We ran r2SCAN+rVV10 on a C atom (bonded to 3 C and Hf; one of 2 alike) of intact adsorbed Hf(MeCp)2Me(OMe) on amorphous Al2O3 with 7.2 OH per nm² (coverage 0.45 per nm²) (remark: one small patch, and a learned potential made the glass; the surface is metastable, as it has a lower form; a bond of the surface opens) and found that its length of the shortest carbon–carbon bond is 1.41 Å, its upper end of the C–C bond-length range is 1.49 Å, its length of the C–Hf bond is 2.60 Å and its vertical position with respect to the top non-H surface atom prior to adsorption is 1.8 Å.